A neutral missing silicon atom (v$_{Si}$) (site 1 of 4) in tetragonal CSi$_{7}$ (P$\bar{4}$m2) (supercell of 32 atoms, under carbon-rich conditions) was studied in r2SCAN, where its E$_{form}$ equals 3.3 eV.